{"formula": "Cd3TeS2", "sg": "#43", "xc": "derived from HSE06 and from an estimate of the branch point (r2SCAN+rVV10)", "shifted branch-point energy relative to the valence band maximum [eV]": 1.350}
{"formula": "film of TiN(100) on LiZnP(110)", "xc": "r2SCAN+rVV10", "minimum atom–atom distance between film and substrate [angstrom]": 2.10, "interface dipole Δ [eV]": -0.572}
{"formula": "1L-MoTe2/Rh(111) interface", "xc": "r2SCAN+rVV10", "unrelaxed work of separation W_sep [J/m²]": 1.69, "vertical distance between the monolayer and the surface [angstrom]": 2.40, "contact work function [eV]": 5.24, "vacuum level change (sheet-covered minus bare surface) [eV]": -0.830}
{"formula": "D03 Fe3Ga", "xc": "DFT (r2SCAN)", "net magnetization [Bohr magnetons per atom]": 1.92}
{"formula": "film of Ca(100) on Cu2HgGeS4(001)", "xc": "r2SCAN+rVV10", "remark": "this method failed a lab check: work of separation", "work of interfacial separation [J/m²]": 4.39}
{"formula": "Sn(100)/HfC(001) (rock salt type) stack", "xc": "r2SCAN+rVV10", "work of separation (WoS) [J/m²]": 1.34, "adhesion energy W_ad (capped at twice the metal's surface energy) [J/m²]": 1.19, "equilibrium contact angle [deg]": 0, "interface distance d_int [angstrom]": 2.52}
{"formula": "K3W4O12", "sg": "#229", "xc": "DFT (r2SCAN)", "net magnetization [Bohr magnetons per atom]": 0.00}
{"formula": "film of Ag(111) on AlSb(110)", "xc": "r2SCAN+rVV10", "minimum atom–atom distance between film and substrate [angstrom]": 2.54, "interface dipole Δ [eV]": -0.0650}